Q: What does PBEsol+DMFT give for La3FeAl3Si2 in P31m?
A: The maximum dynamically screened moment of a d shell in the paramagnetic state is 0.878 Bohr magnetons and the largest instantaneous d-shell magnetic moment is 1.977 Bohr magnetons.

Q: What does r2SCAN+D3(BJ) give for Nb substituting for W (site 2 of 2) in W2TiMoSe8 in Cm (1 in 4)?
A: The N(E) within ~0.4 eV of EF is 0.436 states/eV per atom.

Task: estimate the DFT-HSE06 result for a neutral Te self-interstitial in ordered Cd0.875Zn0.125Se0.625Te0.375 in Pm (supercell size: 32 atoms).
Answer: calculated widest gap in the density of states around EF 0.934 eV and calculated HOMO-LUMO energy gap ΔEHL 0.934 eV

Task: estimate the DFT-r2SCAN result for a neutral Mg vacancy in MgPtPdAg in Pmmm (32-atom cell, from the pure elements).
Answer: formation energy 3.1 eV

Q: What does DFT-HSE06 give for a (001) film of ZrIr2Si (about 10 Å thick (on the ordered crystal's own axes), with Ni for the outermost Ir)?
A: The calculated energy gap is 0.0 eV.

Q: What does HSE12s give for the (110) surface plane of CNbTa3 in C2/m (6.3 Å thick)?
A: The E_vac − EF is 3.5 eV.

Q: What does rMGGAC give for AuV in P2_1/m?
A: The N(E) within ~0.2 eV of EF is 0.692 states/eV per atom and the mean carrier speed at the Fermi energy is 3.676 10⁵ m/s.

Q: What does DFT-HSE06 give for the (10-10) surface of TiPo in P63/mmc (9.7 Å film)?
A: The E_vac − EF is 3.8 eV.

Task: estimate the PET-OMat-S (machine-learned potential) result for Cu incorporated on the Ni sublattice (next to 1 Ge and 11 Ni) in GeNi8 in I4/mmm (1 of 24 replaced).
Answer: ΔE_sub 0.1 eV

Q: What does DFT-HSE06 give for Mo incorporated on the W sublattice in Br2Cl4K2W in I4/m (1 of 4 replaced)?
A: The total spin magnetic moment of the cell is 8 Bohr magnetons and the maximum local spin moment is 2.426 Bohr magnetons.

Task: estimate the DFT-r2SCAN result for a neutral O vacancy (next to 2 Hf and 2 Zn) in Zn2HfO4 in Imma (28-atom cell).
Answer: average outward relaxation of the first-neighbor shell around the defect -0.195 Å and largest atomic shift in the host crystal 1.073 Å

Task: estimate the DFT-r2SCAN result for the (10-10) surface plane of CoIr5 in P-62m (8.1 Å thick) (remark: not the ground state; doubtful: it includes the strain energy of another functional's geometry).
Answer: surface formation energy 3.0 J/m^2

Task: estimate the HISS result for the (001) surface plane of Ca3InN3 in Cmcm (12.5 Å thick).
Answer: conduction band minimum below the vacuum level 2.7 eV

Task: estimate the DFT (LDA) result for Ge substituting for Si in B20 NiSi in P213 (1 in 16).
Answer: N(E) within ~0.4 eV of EF 0.371 states/eV per atom

Task: estimate the DFT-PBEsol result for LaNi2Pd3 in P6/mmm.
Answer: cell volume per atom 16 Å^3/atom

Task: estimate the r2SCAN+D3(BJ)-ATM result for Hf incorporated on the Sc sublattice in InRuScZr in P4mm (1 of 8 replaced).
Answer: ΔE_sub 0.6 eV